DFT results

| Crystal | Space group | Theory | Result |
|---|---|---|---|
| Ga10Ru3Yb2 | P4/mbm | r²SCAN | electronic density of states N(EF) with SO coupling 1.00 per eV per atom |
| CoIn3Sc3Sn2 | P-62m | r²SCAN | electronic density of states N(EF) with SO coupling 0.34 per eV per atom |
| As4Au4Ba3 | C2/m | r²SCAN+rVV10 | electronic density of states N(EF) with SO coupling 0.16 per eV per atom |
| PtScZn2 | Fm-3m | r²SCAN | electronic density of states N(EF) with SO coupling 0.32 per eV per atom; cohesive energy including spin-orbit coupling 3.74 eV atom⁻¹ |
| ScHf2AlC | P4/mmm | r²SCAN | electronic density of states N(EF) with SO coupling 0.42 per eV per atom; cohesive energy including spin-orbit coupling 6.06 eV atom⁻¹ |
| B2CeIr2 | Fddd | r²SCAN | electronic density of states N(EF) with SO coupling 0.58 per eV per atom |
| CuRhTe4 | P2/m | r²SCAN+rVV10 | electronic density of states N(EF) with SO coupling 0.35 per eV per atom |
| B4ReY | Pbam | r²SCAN | electronic density of states N(EF) with SO coupling 0.23 per eV per atom |
| CuIr2Ni | C2/m | r²SCAN | electronic density of states N(EF) with SO coupling 1.03 per eV per atom; cohesive energy including spin-orbit coupling 5.27 eV atom⁻¹ |
| CoHf2 | I4/mcm | r²SCAN | electronic density of states N(EF) with SO coupling 0.69 per eV per atom; cohesive energy including spin-orbit coupling 5.78 eV atom⁻¹ |
| FeIr3Rh | P-1 | r²SCAN | electronic density of states N(EF) with SO coupling 0.89 per eV per atom; cohesive energy including spin-orbit coupling 5.85 eV atom⁻¹ |
| InSnSrZn2 | I4mm | r²SCAN | electronic density of states N(EF) with SO coupling 0.22 per eV per atom |